Formula  Symmetry  Functional  Remark  Mixing energy relative to GeSi₂N₄ and HfSi₂N₄ in the I-42d structure [meV atom⁻¹]
Ge1 Hf1 N8 Si4  I-4  PBE  doubtful: the cell and its end members may not have kept one structure  53.66